Simulation summary

HSE06+SOC run on C6H12MgO14P2 (P-1, triclinic), holes (remark: The holes are so heavy that they may hop rather than move in bands, which the calculation assumes) finished: max. power factor/τ (T = 300 K) = 4.6 ×10¹⁰ W/(m K² s), max. power factor/τ (T = 600 K) = 5.9 ×10¹⁰ W/(m K² s), max. power factor/τ (T = 900 K) = 5.3 ×10¹⁰ W/(m K² s)
r²SCAN+rVV10 run on CaAuBi (F-43m, cubic) (remark: without LO-TO splitting) finished: top zone-centre optical mode = 182 1/cm
r²SCAN and r²SCAN+rVV10 run on Ba4P2S (Fd-3m, cubic) finished: highest polar LO phonon frequency = 254 1/cm
r²SCAN+U run on NbV2O6 (P1, triclinic), absolute temperature 600 K finished: frequency at 50% cumulative lattice thermal conductivity for 100 nm grains = 98 1/cm, frequency at 90% cumulative lattice thermal conductivity for 100 nm grains = 339 1/cm
r2SCAN meta-GGA run on Al2CS (I-42d) finished: average longitudinal optical (LO) phonon energy = 73 meV
r2SCAN meta-GGA run on Sc2AsTe (P6_3/mmc, hexagonal) finished: bulk resistivity at room temperature = 26.0 uOhm cm
r²SCAN+SOC run on Sr5Te4Se (I4/mmm, tetragonal), conduction electrons finished: S (300 K, doping 1e+18 cm⁻³) = -481 μV/K, S (300 K, doping 1e+19 cm⁻³) = -286 μV/K, S (300 K, doping 1e+20 cm⁻³) = -113 μV/K, S (300 K, doping 1e+21 cm⁻³) = -29 μV/K
r2SCAN meta-GGA run on K2SrZn2O4 (C2/m, monoclinic) finished: vibrational Helmholtz energy A_vib at 50 K = 45 meV/atom, vibrational Helmholtz energy A_vib at 100 K = 42 meV/atom, vibrational Helmholtz energy A_vib at 200 K = 27 meV/atom, vibrational Helmholtz energy A_vib at 298 K = 3 meV/atom, vibrational Helmholtz energy A_vib at 600 K = -112 meV/atom, vibrational Helmholtz energy A_vib at 1000 K = -322 meV/atom
r²SCAN+rVV10 run on Bi6MnTe10 (R-3m) finished: rms vibrational amplitude of bismuth along a single axis at T = 0 K = 0.038 Å, rms vibrational amplitude of manganese along a single axis at T = 0 K = 0.054 Å, rms vibrational amplitude of tellurium along a single axis at T = 0 K = 0.041 Å
r²SCAN+SOC run on Na4BeAlSi4O12Cl (I-4, tetragonal), holes (remark: The holes are so heavy that they may hop rather than move in bands, which the calculation assumes) finished: S (900 K, doping 1e+18 cm⁻³) = 836 μV/K, S (900 K, doping 1e+19 cm⁻³) = 638 μV/K, S (900 K, doping 1e+20 cm⁻³) = 439 μV/K, S (900 K, doping 1e+21 cm⁻³) = 238 μV/K
r2SCAN meta-GGA run on Zn3In2O6 (R3m) finished: electron Fröhlich coupling constant = 1.08, stabilisation energy of the electron polaron = 59 meV, m*_pol (electron) = 0.24 m₀, dimensionless Fröhlich hole–phonon coupling constant = 4.12, polaronic binding energy of a hole = 229 meV, average longitudinal optical (LO) phonon energy = 54 meV
r2SCAN meta-GGA run on scandium trialuminide (P6_3/mmc, hexagonal) finished: plasma frequency along the a axis = 5.0 eV, c-axis plasma frequency = 5.0 eV